Calculated properties

| crystal | symmetry | functional | result |
|---|---|---|---|
| ScTa2S6 | #12 | r²SCAN+rVV10 | computed layer band gap 0.00 eV |
| BaSe2 | #141 | HSE | computed layer band gap 2.45 eV |
| SnTe5 | #12 | r²SCAN+rVV10 | computed layer band gap 0.00 eV |
| Sn(IO3)4 | #2 | HSE | computed layer band gap 4.26 eV |
| MgHfSe3 | #36 | HSE | computed layer band gap 2.15 eV |
| Mn2VI6 | #12 | HSE | computed layer band gap 3.07 eV |
| MnSn2F6 | #164 | HSE | computed layer band gap 4.43 eV |
| BiSbI6 | #5 | HSE | computed layer band gap 2.92 eV |
| V3O6(AsO4) | #115 | r²SCAN+rVV10 | computed layer band gap 2.10 eV |
| CaSnS2 | #11 | HSE | computed layer band gap 1.39 eV |
| GeP2Se6 | R3 | HSE | computed layer band gap 1.40 eV |
| HfSn2F8 | C2/m | HSE | computed layer band gap 5.88 eV |
| IrSeBr | #156 | HSE | computed layer band gap 2.79 eV |
| Na2SnBr6 | P-31m | HSE | computed layer band gap 3.51 eV |
| TaS2BrCl | P-1 | HSE | computed layer band gap 2.61 eV |
| CoFeBrCl4 | C2/m | HSE | computed layer band gap 2.31 eV |
| C6H14Ge3N2O6 | P21212 | r²SCAN+rVV10 | computed layer band gap 4.34 eV; computed layer least direct gap 4.34 eV |
| GdHBr2 | #194 | HSE | computed layer band gap 4.98 eV |
| NiSb2F12 | #2 | HSE | computed layer band gap 6.08 eV |
| C12H8N2NaO8P | #2 | r²SCAN+rVV10 | computed layer band gap 2.73 eV; computed layer least direct gap 2.75 eV |
| CaNb2F12 | #5 | r²SCAN+rVV10 | computed layer band gap 6.34 eV; computed layer least direct gap 6.35 eV |
| PbZrO3 | #148 | HSE | computed layer band gap 4.85 eV |
| Ni(PF6)2 | #2 | HSE | computed layer band gap 6.36 eV |
| C13H10Ag3As2NO5 | P-1 | HSE | computed layer band gap 3.53 eV |
| Sn2Te2Se | R-3m | r²SCAN+rVV10 | computed layer band gap 0.00 eV |
| C4H2N5NaO | #14 | HSE | computed layer band gap 5.04 eV |
| AgVP2S6 | #13 | HSE | computed layer band gap 1.79 eV |
| ordered Hg0.5Cd0.5S | #11 | r²SCAN+rVV10 | computed layer band gap 1.49 eV; computed layer band gap with spin-orbit coupling 1.49 eV |
| NbTe2 | #194 | HSE | computed layer band gap 0.41 eV |
| LaI2Cl | #63 | HSE | computed layer band gap 3.93 eV |
| ordered Sn0.5Ge0.5S | #11 | HSE | computed layer band gap 2.06 eV |
| PdSO3 | P21/m | HSE | computed layer band gap 2.61 eV |